{"compound": "calcium hexaboride", "space_group": "Pm-3m, no. 221", "method": "DFT-PBEsol", "a-axis length [Å]": 4.130, "ρ [g/cm³]": 2.474, "average nearest-neighbor distance [Å]": 1.860, "experimental value": "a = 4.15 Å (CaB6 type (D21)), density = 2.43 g/cm³ (D2_1)"}
{"compound": "CsCl-type rhodium aluminide", "system": "+1.5% biaxial strain in the (001) plane", "method": "DFT-r2SCAN", "mean atomic volume [Å^3/atom]": 13.5}
{"compound": "CsLi2Cl3", "space_group": "P-4m2, no. 115", "method": "AM05", "remark": "doubtful", "directional harmonic mean hole mass ⟨1/mh*⟩⁻¹ [mₑ]": 2.250}
{"compound": "Sn3Ti2SSe9", "space_group": "P3m1, no. 156", "method": "rev-vdW-DF2", "mean atomic volume [Å^3/atom]": 24.2}
{"compound": "La2Ru2Al2C", "space_group": "C2/m, no. 12", "method": "PET-OMat-S (machine-learned potential)", "Voigt–Reuss–Hill shear modulus [GPa]": 35.87, "Young's modulus (Voigt–Reuss–Hill average) [GPa]": 93.82, "Poisson's ratio (Voigt–Reuss–Hill average)": 0.308, "longitudinal sound velocity vl (polycrystalline) [km/s]": 4.500, "S-wave velocity of the polycrystalline material [km/s]": 2.370, "elastic Debye temperature θD [K]": 289.3}
{"compound": "Ir7Ni2", "space_group": "P-31m, no. 162", "method": "WC", "calculated band-gap energy [eV]": 0.00}
{"compound": "InGeS3", "space_group": "C2/m, no. 12", "method": "SOGGA", "calculated smallest direct gap [eV]": 0.895}
{"compound": "Cu2GeS3", "space_group": "Imm2", "system": "+3% biaxial strain in the (100) plane", "method": "PET-OMAD-S (machine-learned potential)", "energy relative to the unstrained structure [meV/atom]": 13.20, "average of the two in-plane principal stresses (tension taken as positive) [GPa]": 3.906}
{"compound": "NiGaSe2", "space_group": "Pmn2_1, no. 31", "method": "DFT-PBEsol", "average DOS within approximately ±0.4 eV of the Fermi level [states/eV per atom]": 0.588, "ΔE vs. I-42d order [meV/atom]": 19.64}
{"compound": "Y2RePt3Si4", "space_group": "P-4m2", "method": "SG4", "average DOS within approximately ±0.2 eV of the Fermi level [states/eV per atom]": 0.375}
{"compound": "AsSeBr", "space_group": "P6_3mc, no. 186", "method": "PET-OMAD-S+D3(BJ) (machine-learned potential)", "bulk modulus [GPa]": 38}
{"compound": "AgMnTiS4", "space_group": "Imma", "system": "-1.5% biaxial strain in the (001) plane", "method": "DFT-HSE06", "magnetization M [μB/atom]": 0.00}
{"compound": "YAg2Al2", "space_group": "I4/mmm, no. 139", "method": "GAM", "remark": "doubtful: it relaxed to a cell whose proportions differ from the given one's by over 8%; without LO-TO splitting", "maximum zone-center phonon frequency (no LO-TO splitting) [cm^-1]": 324}
{"compound": "silicon disulfide", "space_group": "C2/c, no. 15", "method": "DFT-HSE06", "ρ [g/cm³]": 2.351, "average nearest-neighbor distance [Å]": 2.120, "a-axis length [Å]": 8.717, "cell parameter along the b axis [Å]": 15.54, "unit-cell edge length c [Å]": 8.789, "lattice parameter β (conventional cell) [°]": 119.0, "experimental value": "SiS2 (Ibam): density = 2020 kg/m³ (298 K)"}
{"compound": "Ti2WRu3Si3", "space_group": "Amm2, no. 38", "method": "PET-OMat-S (machine-learned potential)", "remark": "without LO-TO splitting", "maximum zone-center phonon frequency (no LO-TO splitting) [cm^-1]": 442}
{"compound": "HfInSe2", "space_group": "R-3m", "method": "mBEEF", "formation energy [eV/atom]": -0.96}